| Crystal | Symmetry | Theory | Result | experimental value |
|---|---|---|---|---|
| rhombohedral CdS2Zn | R3m | HSE06@PBE | calculated band gap 2.22 eV | - |
| cubic gallium arsenide | - | PBE+D3 | Poisson's ratio (Hill average) 0.238; Vickers hardness (empirical estimate) 6.147 GPa; longitudinal speed of sound in a polycrystal 4.801 km/s; transverse speed of sound in a polycrystal 2.813 km/s; elastic Debye temperature 324.9 K | Poisson's ratio 0.25, microindentation hardness 7.5 GPa, longitudinal speed of sound 5.12 km/s, transverse speed of sound 3.35 km/s (single crystal, 300 K, piezoelectrically active shear mode), Debye temperature 360 K (effective value at 300 K) |